Computed values

When Bi substituting for La in A-type La2O3 (charge +1, spin 1/2, about C3v symmetry, nucleus: La with 7 O at 2.35 to 2.71 Å, 2.48 Å from the atom with the most spin, mean of 6 alike) is calculated with hybrid DFT (HSE06) (remark: this charge is never the stable one; the isotropic part lacks core polarization), the isotropic ¹³⁹La hyperfine coupling a is -0.47 MHz and the axial ¹³⁹La hyperfine coupling b (A∥ = a + 2b) is 1.36 MHz.